Simulation summary

Q: What does ωB97M-V//ωB97X-D3(BJ) give for formation of the Cl⁺ fragment ion from gaseous LaCl2⁺ by neutral loss of LaCl (remark: not checked against measurements; a ground state's spin is unsure; spin-contaminated)?
A: The dissociation energy (T = 0 K) is 12.31 eV.

Q: What does transition-state theory on r2SCAN+rVV10 give for tricarbonyl(trimethylenemethane)ruthenium adsorbed on a full inhibitor layer of acetic acid (bound by AcOH + OH* → C2H3O2* + H2O; 4.5 per nm²), less one molecule per cell, on hydroxylated monoclinic ZrO2(-111), with 4.5 bridging OH per nm² (1.33 nm² cell) (remark: not checked against measurements; with estimated vibrations)?
A: The Ea(molecular desorption, 250 °C) in the Arrhenius rate law is 0.80 eV, the lg(A/s⁻¹) for desorption of the undissociated molecule, T = 250 °C is 17.6, the log10 of the molecular desorption rate constant in s⁻¹ at 150 °C is 8.0, the log10 of the molecular desorption rate constant in s⁻¹ at 250 °C is 9.9 and the log10 of the molecular desorption rate constant in s⁻¹ at 350 °C is 11.1.